Calculations on Cd2HgTe3 (space group I-4m2) (-2.4% biaxial strain in the (001) plane, other dimensions held) with DFT-PBEsol (remark: doubtful: the gap is so narrow that the bands may be inverted) yield a directionally averaged hole effective mass (harmonic mean) of 0.057 m_0.